* Zn3Cd2S3Te2 [#160]: SevenNet-l3i5 (machine-learned potential) (remark: without LO-TO splitting) ω_max(Γ) 305 cm^-1
* Sb2Se3, As substituting for Se (site 2 of 3) in a sheet, 5.56% As: GGA-PBEsol work function 5.05 eV
* NbTiCaBaO6 [#99]: DFT-LDA calculated energy gap 0.00 eV
* Al2NP [#156], (11-20) surface plane, film 5.2 angstroms in thickness: HSEsol electron affinity 3.66 eV
* MgBaLi2As2O8 [#147]: r²SCAN calculated energy gap 4.58 eV
* γ′-AlCu3, (100) surface plane, film 8.5 angstroms in thickness: GGA-PBE mean nearest-neighbour (NN) spacing 2.582 Å, slab thickness between the outermost nuclei 6.498 Å, shortest interatomic distance 2.572 Å
* Rh2O3 [R-3c], (0001) surface, 9.4 Å film: HSE ionization energy 6.10 eV
* t-HfO2, (100) surface plane, film 5.3 angstroms in thickness: LAK electron affinity 2.00 eV; vs measured: HfO2 (phase not stated): electron affinity 2.5 eV
* GaLiSSe [#31], substitutional As impurity at the Se site (AsSe), 25% As doping: GGA-PBEsol (remark: doubtful: the moment doesn't fit the electron count, so bands are partly filled on this k-mesh) total spin magnetic moment of the cell 0.500 μB, max. atomic spin moment ms 0.131 μB
* chalcopyrite GaAgS2 [#122], substitutional Zn impurity at the Ga site (ZnGa), on 1 of 8 sublattice sites: PBE+D3 (remark: doubtful: it includes the strain energy of another functional's geometry) energy of substitution 0.96 eV
* Al4RhCo [#166], (11-20) surface plane, film 8.1 angstroms in thickness: WC work function 4.51 eV
* Sc4AlN5 [R-3m]: SevenNet-l3i5+D3(BJ) (machine-learned potential) V/N 10.6 Å3/atom
* WC-type MoN [#187], (11-20) surface plane, film 10.1 angstroms in thickness: GGA-PBEsol DOS near EF (about ±0.2 eV) 0.543 states/eV per atom
* LiBC5 [#38]: GGA-PBE a-axis length 3.861 Å, cell parameter along the b axis 7.646 Å, lattice constant c 4.429 Å
* In3P2Sb [P3m1], (11-20) surface, 4.4 Å film: GGA-PBE mean nearest-neighbour (NN) spacing 2.572 Å, slab thickness between the outermost nuclei 3.293 Å, shortest interatomic distance 2.515 Å
* W2MoSi6 [C222], (001) surface, 13.3 Å film: GGA-PBEsol (remark: doubtful: it includes the strain energy of another functional's geometry) γ_surf 2.25 J/m²